Formula & System & Method & Remark & Calculated energy gap of the unreacted thin slab including surface states [eV] & Slab HOMO energy vs. vacuum before reaction [eV] & Slab ε_LUMO referenced to the vacuum level (before reaction) [eV] & Calculated energy gap of the thin slab including surface states at the reaction's saddle point [eV] & Calculated thin-slab band gap including surface states after the reaction and removal of any gaseous product [eV] & top of the slab's occupied states referenced to vacuum after the step once any gaseous product has left [eV] \\
\hline
H:Si(100)-2×1 with both atoms of every dimer singly terminated & reaction Si-H* + SiH3Me → Si-SiH2Me* + H2 (ligand exchange on a hydrogen-ended surface), 1.18 nm² cell & HSE06-D3(BJ)//r2SCAN+rVV10 & its k-points omit Γ, so the gap may be too wide & 2.12 & -5.50 & -3.38 & 2.11 & 2.12 & -5.36 \\